Computed values

## Ni2CrWO8 [Amm2], gap: HSE06
r²SCAN with the gap of HSE06, with independent particles results
thickness giving an optical density (OD) of 3 at a wavelength of 193 nm: 92 nm
film n at 193 nm: 2.22
film k at 193 nm: 1.13

## Ti2Mo2CN3 [P63/mmc], spin-orbit: if heavy
anisotropic Eliashberg theory in r²SCAN results
T_c (anisotropic Eliashberg, r2SCAN, any SOC correction included): 2.5 K

## ScTe3 [Cmcm]
r²SCAN+rVV10 results
D_calc: 6.34 g/cm³
formation energy ΔE_cp relative to the most competing phases: 89 meV per atom
cohesion energy: 3.74 eV atom⁻¹
density of states at the Fermi energy: 0.23 per eV per atom

## (212) HfNb2Sn surface [P42/mmc]
PBEsol results
surface energy: 1.91 J/m²

## columbite-type manganese(II) metavanadate
r²SCAN+U results
rigidity modulus: 62 GPa
E: 160 GPa

## Sr5Bi2O2 [P4/mmm], temperature: 300
Boltzmann equation in the hybrid HSE06 results
mean phonon thermal conductivity at room temperature from Boltzmann transport with the HSE06 hybrid functional: 1.97 W/(m·K)
lattice thermal conductivity along the least conductive direction at room temperature (BTE, HSE06): 1.79 W/(m·K)
ratio of κ_L along the most conductive direction to that along the least conductive at room temperature (Boltzmann transport, HSE06): 1.14
mean relative phonon linewidth at room temperature (BTE, HSE06): 5.71 %
fractional contribution of the wave-like channel to κ_ph at room temperature (BTE, HSE06 force constants): 8.69 %

## NbW2 [I4/mmm]
r²SCAN, with independent particles results
film k at 365 nm: 3.00
film n at 365 nm: 2.93

## InHfS2 [P63/mmc]
rev-vdW-DF2 results
remark: the magnetic order is undecided
maximum magnetic moment on an individual atom: 0.06 μB
magnetization: 0.02 T
absolute DOS spin polarization at E_F: 5 %

## LiGaWMo2O8 [Cmc21]
HSE06 results
volume: 10.4 Å³ per atom

## Hg3V2O6 [C2/m]
DD-r²SCANH with spin-orbit coupling results
computed electronic band gap: 1.29 eV

## ordered ScGa0.5Al2.5 [I4mm]
r2SCAN results
magnetization M: 0.00 μ_B/atom

## Ti2NiSi2 [C2/m]
phonons alone in r²SCAN, at 300 K results
r2SCAN electron mean free path at room temperature, including any spin-orbit correction: 2.7 nm
intrinsic (phonon-limited) resistivity ρ at room temperature: 90.31 micro-ohm cm

## YPSe4 [P-1]
r²SCAN+rVV10 results
magnetization M: 0.00 μ_B/atom

## BeGaAsTe [R3m]
r²SCAN+rVV10 results
bulk elastic modulus: 67 GPa

## GaSO3Cl2F [P-1]
r²SCAN0 results
computed direct band gap: 7.40 eV
D_calc: 2.36 g/cm³
formation energy ΔE_cp relative to the most competing phases: 19 meV per atom

## CsLiBe2I3BrCl2 [C2]
r²SCAN+rVV10 results
D_calc: 3.53 g/cm³
formation energy ΔE_cp relative to the most competing phases: 93 meV per atom
cohesion energy: 3.20 eV atom⁻¹

## Ra3SnO [Pm-3m]
r²SCAN+rVV10 results
volume: 35.5 Å³ per atom

## Ca4MgS5 [I4/mmm]
r²SCANh results
ΔH_f: -2.30 eV atom⁻¹

## (110) NbPO2N2 surface [I41md]
r2SCAN results
surface energy: 1.10 J/m²

## (20-21) YRu3B2 surface [P6/mmm]
r²SCAN+rVV10 results
electron work function: 4.01 eV

## Y2IrAlH12 [I-42d]
HSE06 results
computed electronic band gap: 3.94 eV

## Be3TeSe2 [Cc]
r²SCAN+rVV10 results
magnetization M: 0.00 μ_B/atom

## oP10-chromium tetraboride
r2SCAN results
D_calc: 4.34 g/cm³
formation energy ΔE_cp relative to the most competing phases: -61 meV per atom
cohesion energy: 5.92 eV atom⁻¹
density of states at the Fermi energy: 0.07 per eV per atom
experimental value: density = 4.25 g/cm³ (orthorhombic)

## GdYCO2N2 [P3m1], temperature: 300
Boltzmann equation in PET-OMat, on a structure that the potential relaxed and DFT didn't results
wave-like tunneling fraction of κ_L at room temperature from the Boltzmann transport equation with a machine learning potential: 3.33 %
proportion of heat-carrying phonon scattering due to 4-phonon interactions at room temperature (Peierls-Boltzmann equation, machine-learning force field): 12.2 %
phonon mean free path at 50% cumulative lattice thermal conductivity at room temperature (BTE, machine-learning potential): 20.6 nm
aa component of the lattice thermal conductivity tensor at room temperature (phonon Boltzmann equation, ML interatomic potential): 6.30 W/(m·K)
κ_lat along the b axis at room temperature from the phonon Boltzmann equation with a machine-learned potential: 6.30 W/(m·K)
phonon thermal conductivity along the c axis at room temperature from the BTE with an ML potential: 3.96 W/(m·K)

## BiInSe2 [R-3m]
HSE06 results
remark: without spin-orbit coupling
computed electronic band gap: 0.00 eV

## cadmium tin diphosphide [Pna21]
r2SCAN results
bulk elastic modulus: 64 GPa

## La4Sc3AlO12 [P21/c]
r2SCAN results
bulk elastic modulus: 171 GPa

## BaPtBi [P-6m2]
r²SCAN+rVV10 results
ρλ: 18.5 10⁻¹⁶ Ω m²
resistivity–mean free path product along the most favorable axis: 15.2 10⁻¹⁶ Ω m²
ρ_0λ along the worst transport axis: 32.7 10⁻¹⁶ Ω m²
transport spin polarization (negative if minority spins dominate): 0.00 %

## (110) half-Heusler TiNiGe surface [F-43m], no spin
r²SCAN+rVV10 results
surface energy: 2.64 J/m²

## K2CoPt2S4 [C2/m]
HSE06 results
computed direct band gap: 2.13 eV

## Lu2Ta3N4 [I4/mmm]
r2SCAN results
D_calc: 13.94 g/cm³
formation energy ΔE_cp relative to the most competing phases: 158 meV per atom
cohesion energy: 7.16 eV atom⁻¹
density of states at the Fermi energy: 0.28 per eV per atom

## Mg2IrAuSb2 [P-4m2]
r²SCAN+rVV10 results
D_calc: 8.95 g/cm³
formation energy ΔE_cp relative to the most competing phases: 14 meV per atom
cohesion energy: 3.92 eV atom⁻¹
density of states at the Fermi energy: 0.35 per eV per atom